Computed values

Q: What does PBEsol (partly with r²SCAN force constants) + T-matrix and Boltzmann transport give for interstitial Si in α-aluminum oxide (R3̄c) (charge +4, no free-carrier scattering, averaged over directions) (remark: the same calculation in r2SCAN missed its lab check on dopants that give free carriers; the defect's scattering is probably a little low)?
A: The critical defect density nc for a 10% loss of lattice thermal conductivity (LTC) at room temperature is 2.3e+19 cm^-3 and the critical defect density nc for a 50% loss of lattice thermal conductivity (LTC) at room temperature is 3.8e+20 cm^-3.

Task: estimate the r²SCAN + Landauer transport result for the fcc Cu Σ3(112)[11̄0] symmetric tilt GB with Ta solute (substituting for Cu, 3.19 solute atoms per nm²) (remark: this method missed its lab check on pure metals' clean boundaries; may not be converged).
Answer: ΔRA relative to the clean boundary 0.745 fΩ m², RA 0.850 fΩ m², average probability of electron reflection 49.0 % and Landauer conductance per unit area 0.5763 ×10¹⁵ S/m²